## a-Si0.55N0.08H0.37 (2.264 g/cc)
r2SCAN+rVV10 results
remark: a learned potential made the glass
system pressure: 7.1 GPa

## Fe61B20Hf19 metallic glass
r2SCAN results
remark: a learned potential made the glass
volumetric mass density: 9.50 g/cm3

## amorphous InGaZnO₄, Clᵢ center, mean across sites
HSE06 results
remark: this method missed its lab check; a learned potential made the glass; often inside a band
vertical trap level above the valence band edge for q = 0 → -1: 2.85 eV
vertical transition level (0 → -1), depth below the conduction band minimum: -0.16 eV

## a-SnO2-In2O3-Al2O3 (molar ratio 78.8:15.8:5.5)
r2SCAN+rVV10 results
remark: a learned potential made the glass
300 K min. thermal conductivity (Cahill-Pohl): 0.95 W/(m K)
Cahill-Pohl minimum thermal conductivity at high temperature: 1.1 W/(m K)
longitudinal sound velocity: 5.23 km s⁻¹
v_T: 2.65 km s⁻¹

## a-In2O3-SnO2-WO3 (molar ratio 40.8:36.6:22.5)
r2SCAN+rVV10 results
remark: a learned potential made the glass
volumetric mass density: 6.82 g/cm3

## amorphous As50Ge20Se30
r2SCAN+rVV10 results
remark: a learned potential made the glass
volumetric mass density: 4.68 g/cm3

## a-Te69Ge31
r2SCAN+rVV10 results
remark: a learned potential made the glass; its conductivities tend to be high
300 K min. thermal conductivity (Cahill-Pohl): 0.25 W/(m K)
Cahill-Pohl minimum thermal conductivity at high temperature: 0.25 W/(m K)
longitudinal sound velocity: 2.24 km s⁻¹
v_T: 1.23 km s⁻¹

## a-Se63Ge25Te12
r2SCAN with HSE06's shift results
remark: a learned potential made the glass
refractive index n at λ = 1550 nm: 2.653

## a-Al2O3-SiO2-K2O (molar ratio 46.3:37.4:16.3)
r2SCAN+rVV10 results
remark: a learned potential made the glass; the cells have voids; this method failed its lab check; its conductivities tend to be low
Allen-Feldman thermal conductivity at room temperature: 0.838 W/(m K)
thermal diffusivity a (T = 300 K): 0.440 mm²/s

## a-Te53S27As20
r2SCAN+rVV10 results
remark: a learned potential made the glass
average Born effective charge of As: 2.28 e
average Born effective charge of S: -1.89 e
average Born effective charge of Te: 0.08 e

## a-Al2O3-Nb2O5 (molar ratio 73:27)
r2SCAN+rVV10 results
remark: a learned potential made the glass
specific heat capacity in the harmonic approximation at 100 K: 0.203 kJ/(kg K)
specific heat capacity in the harmonic approximation at 150 K: 0.343 kJ/(kg K)
specific heat capacity in the harmonic approximation at 200 K: 0.463 kJ/(kg K)
specific heat capacity in the harmonic approximation at 250 K: 0.560 kJ/(kg K)
specific heat capacity in the harmonic approximation at room temperature: 0.636 kJ/(kg K)
specific heat capacity in the harmonic approximation at 400 K: 0.739 kJ/(kg K)

## amorphous Zr2Al2O7, S on O's site, mean over sites
HSE06 results
remark: this method failed its lab check; a learned potential made the glass
effective U for charge state +1: -1.22 eV

## a-Te72Si20Sb8
r2SCAN+D3 results
remark: a learned potential made the glass
energy of formation per atom: 0.025 eV/atom

## a-SiO2-CaO-ZrO2 (molar ratio 58:33:9)
r2SCAN+rVV10 results
remark: a learned potential made the glass; this method failed its lab check; its conductivities tend to be low
k_AF (T = 600 K): 0.933 W/(m K)

## amorphous Ge18S82
r2SCAN+rVV10 results
remark: a learned potential made the glass
average Born effective charge of Ge: 2.42 e
average Born effective charge of S: -0.53 e

## a-Al2O3-SiO2-BaO-SrO (molar ratio 55:24.8:12.4:7.8)
r2SCAN+rVV10 results
remark: a learned potential made the glass; this method failed its lab check; its conductivities tend to be low
k_AF (T = 600 K): 1.23 W/(m K)